Task: estimate the r2SCAN meta-GGA result for a dilute Re solute in orthorhombic Ru5Si3 [Pbam].
Answer: solution energy of Re -0.66 eV, enthalpy of dissolution per Re atom at saturation -0.29 eV and ΔV_rel(Re) 4.1 Å^3